Computed values

When the reaction O-[C3H9Si]* + MoCl5 → O-MoCl4* + [C3H9Si]Cl at a full inhibitor layer of (dimethylamino)trimethylsilane (bound by SiMe3(NMe2) + H* → SiC3H9* + C2H7N; 3.1 per nm²), less one molecule per cell, on surface-hydroxylated (-111)-oriented monoclinic HfO2 carrying 2.3 terminally bound and 2.3 bridged OH per nm² (1.31 nm² surface unit cell, gas-phase pressure of 10 Pa) is calculated with transition-state theory on optB88-vdW//r²SCAN+rVV10 (remark: not checked against measurements; other bonds change too; the reference layer relaxed to a lower form; with estimated vibrations), the lg(r_net / s⁻¹) per site, competing pathways excluded, T = 250 °C is 1.3, the lg(r_net / s⁻¹) per site, competing pathways excluded, T = 400 °C is 0.5 and the lg(r_net / s⁻¹) per site, competing pathways excluded, T = 550 °C is 0.1.